Computed values

Crystal  Symmetry  System  Theory  Minimum H-Ru distance [Å]
Ru  No. 194  Al_Ru + H_i defect complex, 96-site cell, d_pair = 3.28 Å, 3 host neighbors in common, CN(H–Ru) = 6  r2SCAN  1.92